Calculated properties

Calculations on As₃Ba₃In₂P (C2) (pressure: 1 GPa) with GGA-PBEsol yield a volume per atom of 30.1 A^3/atom.
Calculations on Ba2Rh2Si3Ge3 (C2) (-2.25% uniaxial strain along [001], other dimensions held) with r²SCAN (remark: without LO-TO splitting) yield a top zone-centre optical mode of 346 cm^-1.
Calculations on CaPt₃SrZn (R3m) with GGA-PBEsol yield a mean density of states in a window of roughly ±0.2 eV centred on E_F of 0.288 states/eV per atom.
Calculations on S₅Sc₈Se₇ (C2) with r²SCAN yield a hole effective mass m_h* harmonically averaged over directions of 0.395 m_0, a G_VRH of 37.80 GPa, a Hill-averaged Young's modulus of 92.42 GPa, a highest Gamma-point phonon wavenumber of the calculated cell of 332.4 cm^-1, a mixing enthalpy with respect to Fddd Sc₂S₃ and Fddd Sc₂Se₃ of 7.959 meV/atom and an isotropic Poisson ratio (VRH) of 0.223.